First-principles data

a-SiO2 with F coverage of 4.1 nm⁻², C atom (bonded to 2 H, N and C) of intact adsorbed (3-aminopropyl)triethoxysilane, adsorbed at an areal density of 0.69/nm² by HSE06 ΔSCF on r²SCAN+rVV10 geometries (remark: its lab check passed, but had no case like this; one small patch, and a learned potential made the glass; the surface is metastable, as it has a lower form) → EB(C 1s) (adsorbate-free surface E_vac = 0, calibrated to one experimental line) 291.96 eV
hydroxylated α-Al2O3(0001) surface with 15.3 bridging OH groups per nm², C atom (in a molecule with no bond to the surface; bonded to 3 H and Al; one of 3 alike) of intact adsorbed Al2Me6, adsorbed at an areal density of 0.73/nm² by PBEsol ΔSCF on r²SCAN+rVV10 geometries (remark: its lab check passed, but had no case like this; partly dissociated, with a bond stretched by over 18%) → EB(C 1s) (adsorbate-free surface E_vac = 0, calibrated to one experimental line) 287.50 eV
clean m-HfO2(001), C atom (bonded to H, O and 2 C) of intact adsorbed iPrOH, adsorbed at an areal density of 0.95/nm² by PBEsol ΔSCF on r²SCAN+rVV10 geometries (remark: its lab check passed, but had no case like this; the surface is metastable, as it has a lower form; at best metastable, as a reacted form is lower; a bond of the surface opens) → EB(C 1s) (adsorbate-free surface E_vac = 0, calibrated to one experimental line) 292.66 eV
β-Si3N4(0001) with 6.0 NH2 and 6.0 NH per nm², C atom (in a molecule with no bond to the surface; bonded to 3 H and C; one of 8 alike) of intact adsorbed Hf(NEt2)4, coverage 0.67 per nm² by PBEsol ΔSCF on r²SCAN+rVV10 geometries (remark: its lab check passed, but had no case like this) → EB(C 1s) (adsorbate-free surface E_vac = 0, calibrated to one experimental line) 289.16 eV
bare wurtzite ZnO(10-10) surface, C atom (in C2H6N; bonded to 3 H and N; one of 2 alike) of the adsorbed product of the step SiH(NMe2)3 → SiH(NMe2)2* + NMe2*, adsorbed at an areal density of 0.75/nm² by HSE06 ΔSCF on r²SCAN+rVV10 geometries (remark: its lab check passed, but had no case like this; the product may have lower forms) → EB(C 1s) (adsorbate-free surface E_vac = 0, calibrated to one experimental line) 290.14 eV
bare Ir(111), C atom (in CO; bonded to O, and to Ir of the surface) of the adsorbed product of the step W(CO)6 → W(CO)5* + CO*, coverage 0.98 per nm² by r²SCAN ΔSCF on r²SCAN+rVV10 geometries (remark: its lab check passed, but had no case like this; the product may have lower forms) → C 1s core-level binding energy relative to EF (calibrated against one experimental peak) 286.12 eV
clean Pt(111), C atom (in C12H9Co2O6; bonded to O and Co; one of 2 alike) of reacted dicobalt hexacarbonyl tert-butylacetylene (split into C12H9Co2O6 (on Pt) and H (on Pt)), adsorbed at an areal density of 0.94/nm² by r²SCAN ΔSCF on r²SCAN+rVV10 geometries (remark: its lab check passed, but had no case like this; other products may be lower) → C 1s core-level binding energy relative to EF (calibrated against one experimental peak) 286.01 eV
bare Ru(0001), C atom (bonded to 3 H and C; one of 6 alike) of intact adsorbed 2,2,6,6-tetramethyl-3,5-heptanedione (enol), coverage 0.63 per nm² by r²SCAN ΔSCF on r²SCAN+rVV10 geometries (remark: its lab check passed, but had no case like this) → C 1s core-level binding energy relative to EF (calibrated against one experimental peak) 283.99 eV